First-principles data

PBEsol on r2SCAN geometries gives one impact of a neutral 50 eV Ar atom on α-cristobalite SiO2(101) at a coverage of 4.9 F/nm² (vertical incidence, aimed 0.1 Å from the highest Si, line passing 0.72 Å from an F at z = +1.3 Å and 0.10 Å from an Si at z = −0.1 Å (z up from the top), slab 0 K, at the projectile's peak force) (remark: not checked against measurements; one trajectory, not a mean) a system potential energy measured from that of the unperturbed target and the free projectile of 13.65 eV.

HSE06 on r2SCAN geometries gives a Zn atom (bonded to 4 O at 1.93 to 2.26 Å) in amorphous In-Zn oxide (In:Zn = 1:3) (defect-free, quenched sample 5) (remark: such values missed their lab check; a learned potential made the glass) a ⁶⁷Zn NMR quadrupolar coupling parameter C_Q of 36.4 MHz.

PBE0-D3(BJ)//ωB97X-D3(BJ) gives the reactant complex of the gas-phase abstraction W(CH3)6 + CH3 → W(CH2)(CH3)5 + CH4 (doublet) (remark: not checked against measurements) a ΔH(298 K) relative to separated reactants of -1.5 kJ mol⁻¹.

DD-PBE0 on HSE06 geometries gives vanadium (V, which isn't a vacancy) on Hf's site in monoclinic HfO2 (space group P21/c) (charge 0, spin 1/2, about C1 symmetry, nucleus: V with 7 O at 1.84 to 2.34 Å, part of the defect and with the most spin) a Voronoi atomic spin population ρ of 1.016 electrons.